Simulation summary

With r2SCAN+rVV10, we obtain for Ag3Sn2Te5 in R-3m, rhombohedral an energy of formation of -0.15 eV per atom.

Calculations on Pd7In in Fm-3m with r2SCAN yield an energy of formation of -0.25 eV per atom.

Calculations on Ba4O3 in R-3m with r2SCAN yield an energy of formation of -2.32 eV per atom.

With r2SCAN+U+rVV10, we obtain for Sn3VO5 in C2/m an energy of formation of -1.79 eV per atom.

Calculations on Y3Ni2Al3O12 in Ia-3d, cubic with r2SCAN yield an energy of formation of -2.90 eV per atom.

Calculations on Ta2Te5 in Pnma with r2SCAN+rVV10 yield an energy of formation of -0.36 eV per atom.

Calculations on Pt4Ge in I4/mmm with r2SCAN yield an energy of formation of -0.24 eV per atom.

Calculations on TiIn2C in P4/nmm, tetragonal with r2SCAN yield an energy of formation of -0.47 eV per atom.

With r2SCAN+U, we obtain for MnScTiO5 in P2_1, monoclinic an energy of formation of -3.10 eV per atom.

With r2SCAN+rVV10, we obtain for CuNi4Se5 in R3m, rhombohedral an energy of formation of -0.31 eV per atom.

With r2SCAN, we obtain for Co2Rh3Be4 in I4/mmm, tetragonal an energy of formation of -0.46 eV per atom.

Calculations on BaCu3SbO5 in P2/c (no spin) with r2SCAN yield an energy of formation of -1.42 eV per atom.

Calculations on Sc2Ge in Cmcm with r2SCAN yield an energy of formation of -0.76 eV per atom.

With r2SCAN, we obtain for La2V3N in P4/nmm, tetragonal (no spin) an energy of formation of -0.34 eV per atom.

Calculations on NbAl2C3 in R3m, rhombohedral with r2SCAN+rVV10 yield an energy of formation of 0.13 eV per atom.

With r2SCAN, we obtain for Nb3V2Mn7 in R3m, rhombohedral an energy of formation of -0.03 eV per atom.